First-principles data

Crystal	Space group	Method	Result
Nb$_5$Pt	Cmmm	r2SCAN	interband ε2 (3 eV) 17; interband ε2 (5 eV) 14
LaPdPtIn$_2$	P4/nmm	r2SCAN	interband ε2 (0.5 eV) 79; interband ε2 (0.75 eV) 57; interband ε2 (1 eV) 37; interband ε2 (1.25 eV) 17; interband ε2 (1.5 eV) 15; interband ε2 (2 eV) 13
YNi$_3$Rh$_2$	Cmmm	r2SCAN	interband ε2 (3 eV) 13; interband ε2 (5 eV) 5.6
CaPdAl	P$\bar{6}$2m	r2SCAN	interband ε2 (3 eV) 7.4; interband ε2 (5 eV) 3.7
Ru2MoSi	P4/mmm	r2SCAN	interband ε2 (0.5 eV) 18; interband ε2 (0.75 eV) 19; interband ε2 (1 eV) 18; interband ε2 (1.25 eV) 17; interband ε2 (1.5 eV) 23; interband ε2 (2 eV) 34
Ca$_5$In$_6$	Immm	r2SCAN	interband ε2 (3 eV) 7.6; interband ε2 (5 eV) 4.4
TiTaNb$_{14}$	Cmmm	r2SCAN	interband ε2 (0.5 eV) 98; interband ε2 (0.75 eV) 26; interband ε2 (1 eV) 16; interband ε2 (1.25 eV) 15; interband ε2 (1.5 eV) 15; interband ε2 (2 eV) 16
Y3Ir2Ga	P4/mmm	r2SCAN	interband ε2 (0.5 eV) 52; interband ε2 (0.75 eV) 43; interband ε2 (1 eV) 35; interband ε2 (1.25 eV) 35; interband ε2 (1.5 eV) 23; interband ε2 (2 eV) 12
La5Au3	P63/mcm	r2SCAN	interband ε2 (0.5 eV) 93; interband ε2 (0.75 eV) 63; interband ε2 (1 eV) 46; interband ε2 (1.25 eV) 33; interband ε2 (1.5 eV) 30; interband ε2 (2 eV) 15
YTi4N6	Cmcm	r2SCAN	interband ε2 (0.5 eV) 10; interband ε2 (0.75 eV) 16; interband ε2 (1 eV) 9.9; interband ε2 (1.25 eV) 4.5; interband ε2 (1.5 eV) 2.0; interband ε2 (2 eV) 2.3
LaCu$_5$Zn$_7$	Imm2	r2SCAN	interband ε2 (0.5 eV) 157; interband ε2 (0.75 eV) 82; interband ε2 (1 eV) 38; interband ε2 (1.25 eV) 26; interband ε2 (1.5 eV) 20; interband ε2 (2 eV) 18
Zr$_6$CoSe$_2$	P$\bar{6}$2m	r2SCAN	interband ε2 (3 eV) 15; interband ε2 (5 eV) 8.7
Y$_4$Ni$_3$Pt	Pmm2	r2SCAN	interband ε2 (0.5 eV) 39; interband ε2 (0.75 eV) 31; interband ε2 (1 eV) 30; interband ε2 (1.25 eV) 31; interband ε2 (1.5 eV) 27; interband ε2 (2 eV) 18
PdGa$_3$Sn	P2$_1$/m	r2SCAN	interband ε2 (3 eV) 13; interband ε2 (5 eV) 5.2
ScHf$_2$Cu$_4$Si$_4$	Immm	r2SCAN	interband ε2 (3 eV) 19; interband ε2 (5 eV) 11
PtCu4Zn4	I4/mmm	r2SCAN	interband ε2 (3 eV) 9.5; interband ε2 (5 eV) 6.5